According to ωB97M-V//ωB97X-D3(BJ), the reactant complex of the gas-phase abstraction Sc(Me-amd)Cp2 + CH3 → Sc(CH3NC(CH3)NCH2)Cp2 + CH4 (doublet; Me-amd: N,N'-dimethylacetamidinate) (remark: not checked against measurements) has a H(298 K) − ΣH(free reactants, 298 K) of -6.6 kJ mol⁻¹. At the PBEsol level, the band of the C-O stretch of CO bonded to Co and Ir (one mode per cell) at the reacting site after the step CoCp(CO)2 → Co(C5H5)(CO)* + CO* on Ir(111) (clean) (simulation cell of 1.0 nm²) (remark: not checked against measurements; the product may have lower forms) shows an absolute IR intensity A per cell (E-field perpendicular to the surface) of 60 km/mol. At the HSE06 on r2SCAN geometries level, an O atom (bonded to 2 In and 2 Zn at 2.00 to 2.20 Å) in indium zinc oxide (amorphous, 1 In per 1 Zn) (pristine, quenched model 7) (remark: such values missed their lab check; a learned potential made the glass) shows a NQCC C_Q for ¹⁷O of -1.10 MHz. At the r²SCAN level, an In atom (bonded to 5 O; 2.97 Å from the defect) at interstitial H (charge +1; as a hydroxyl; nearest metals In at 2.6 Å, Zn at 2.7 Å, In at 2.8 Å, Zn at 2.9 Å and In at 3.0 Å) in amorphous In-Ga-Zn oxide (In:Ga:Zn = 1:2:1) (remark: not checked against measurements; a learned potential made the glass; without the cell's charged background, about 0.2 eV higher per unit of positive charge; with the core hole its sign may differ) shows a ΔE<sub>B</sub>(In 1s, initial state) with respect to the pristine-film In average of -0.05 eV and an initial-state ΔBE(In 1s) vs. the same atom without the defect of 0.00 eV.